Task: estimate the r2SCAN meta-GGA result for an O atom (bonded to 3 In and 1 Zn; 3.36 Å from the defect) at an O vacancy (charge +2; the missing O was bonded to 2 In and 2 Zn; nearest metals Zn at 2.2 Å, In at 2.4 Å, In at 2.4 Å, Ga at 3.0 Å and Zn at 3.5 Å) in a-InGaZnO4 (remark: such values missed their lab check; a learned potential made the glass; includes a lasting rearrangement of the glass).
Answer: quadrupole coupling C_Q of ¹⁷O 2.03 MHz and field-gradient asymmetry η 0.75